We ran HSE06 on P on Si's site next to a vacancy of O in HfSiO4 (I41/amd) (charge 0, spin 1/2, about Cs symmetry, nucleus: Hf with 7 O at 2.11 to 2.28 Å, 3.58 Å from the atom with the most spin) (remark: hardly checked against measurements for such a metal; this charge is never the stable one; the orbital term is left out, and may be large; the isotropic part lacks core polarization) and found that its ¹⁷⁷Hf HFC principal value A_ii (lowest in magnitude) is 63.5 MHz, its intermediate-magnitude principal value of the ¹⁷⁷Hf hyperfine tensor is 74.8 MHz and its ¹⁷⁷Hf principal hyperfine coupling constant (largest in magnitude) is 91.1 MHz.
When a nearest-neighbor Si_Hf–Mg_Hf pair in m-HfO2 (charge -1, spin 1/2, about C1 symmetry, nucleus: Hf with 7 O at 2.06 to 2.24 Å, 3.06 Å from the atom with the most spin) is calculated with HSE06 (remark: this charge is never the stable one; the isotropic part lacks core polarization), the ¹⁷⁷Hf HFC principal value A_ii (lowest in magnitude) is -8.42 MHz, the intermediate-magnitude principal value of the ¹⁷⁷Hf hyperfine tensor is -8.51 MHz and the ¹⁷⁷Hf principal hyperfine coupling constant (largest in magnitude) is -9.73 MHz.
We ran HSE06 on a nearest-neighbor Hf_Si–B_Si pair in alpha-quartz SiO2 (charge 0, spin 1/2, about C1 symmetry, nucleus: Hf with 4 O at 1.90 to 2.03 Å, part of the defect, 2.03 Å from the atom with the most spin) (remark: the isotropic part lacks core polarization) and found that its ¹⁷⁷Hf HFC principal value A_ii (lowest in magnitude) is -6.65 MHz, its intermediate-magnitude principal value of the ¹⁷⁷Hf hyperfine tensor is 7.43 MHz and its ¹⁷⁷Hf principal hyperfine coupling constant (largest in magnitude) is -7.80 MHz.
When a nearest-neighbor V_N–Hf_Al pair in AlN (charge -1, spin 1/2, about C1 symmetry, nucleus: Hf with 4 N at 2.09 to 2.93 Å, part of the defect and with the most spin) is calculated with HSE06 (remark: hardly checked against measurements for such a metal; the orbital term is left out, and may be large; the isotropic part lacks core polarization), the ¹⁷⁷Hf HFC principal value A_ii (lowest in magnitude) is 7.20 MHz, the intermediate-magnitude principal value of the ¹⁷⁷Hf hyperfine tensor is 23.3 MHz and the ¹⁷⁷Hf principal hyperfine coupling constant (largest in magnitude) is 101 MHz.